{"compound": "Ir3Si", "space_group": "I4/mcm", "method": "r2SCAN+rVV10", "calculated bandgap energy [eV]": 0.00}
{"compound": "8H-SiC", "space_group": "P63mc", "system": "-2.4% biaxial strain in the (11-20) plane, other dimensions held", "method": "HSE06", "calculated bandgap energy [eV]": 2.45, "lab value": "unstrained SiC (8H, P63mc): band gap = 2.86 eV (indirect, exciton gap)"}
{"compound": "GaAuAgBO4", "space_group": "I-4", "method": "PBEsol", "calculated bandgap energy [eV]": 0.00}
{"compound": "AlNiTi6", "space_group": "Pm-3", "system": "+1% biaxial strain in (001), no Poisson relaxation", "method": "HSE06", "calculated bandgap energy [eV]": 0.00}